## LiCuGa2Se4 (I-4)
DFT-r2SCAN results
heat of formation: -0.8 eV/atom

## LiSr2Si3 (Fddd)
DFT-r2SCAN results
heat of formation: -0.5 eV/atom

## Sc5AsS4 (Immm)
DFT-r2SCAN results
heat of formation: -2.0 eV/atom

## Pd2Te (Pnma)
DFT-r2SCAN results
heat of formation: -0.2 eV/atom

## Mg3In2Cl8 (C2/m)
r²SCAN+rVV10 results
heat of formation: -1.8 eV/atom

## G-phase Mn6Ni16Si7
DFT-r2SCAN results
heat of formation: -0.5 eV/atom

## Sc3Ru3SiP2 (P-62m)
DFT-r2SCAN results
heat of formation: -1.3 eV/atom

## Mg5CdO6 (C2/m)
DFT-r2SCAN results
heat of formation: -2.6 eV/atom

## Zn4SeS3 (P-43m)
DFT-r2SCAN results
heat of formation: -0.9 eV/atom

## MoSb2O6 (Fmm2)
r²SCAN+rVV10 results
heat of formation: -1.8 eV/atom

## CuAu-type NiPt
OFR2 results
heat of formation: -0.1 eV/atom
expt.: Pt0.5Ni0.5 (alloy, Fm-3m): formation enthalpy -9.264 kJ/mol (298 K, solid solution, from solid Pt and Ni)

## β-Ca
r²SCAN+rVV10 results
heat of formation: 0.0 eV/atom

## La12HfNi23Rh36 (P-6m2)
DFT-r2SCAN results
heat of formation: -0.4 eV/atom

## Ca2AuGa7 (P4mm)
DFT-r2SCAN results
heat of formation: -0.5 eV/atom

## Sr2AuZn (Amm2)
r²SCAN+rVV10 results
heat of formation: -0.5 eV/atom

## Ta11GaSi24 (C2)
DFT-r2SCAN results
heat of formation: -0.3 eV/atom

## V2Te2O9 (Fdd2)
r²SCAN+rVV10 results
heat of formation: -1.9 eV/atom

## Ca24Hf3RuO32 (Pm-3m)
PBE0 results
heat of formation: -3.0 eV/atom

## Tl2SeS (Fmmm)
r²SCAN+rVV10 results
heat of formation: -0.3 eV/atom

## Mg3ZnGa8Sn4N16 (I-4m2)
r²SCANh results
heat of formation: -0.5 eV/atom

## Li2In2GeSe6 (Cc)
r²SCAN+rVV10 results
heat of formation: -0.8 eV/atom

## Nd3SbTe2 (Immm)
r²SCAN+rVV10 results
heat of formation: -1.6 eV/atom

## Bi2Al4O9 (Pbam)
DFT-r2SCAN results
heat of formation: -2.7 eV/atom

## YNbN2 (P63/mmc)
DFT-r2SCAN results
heat of formation: -1.7 eV/atom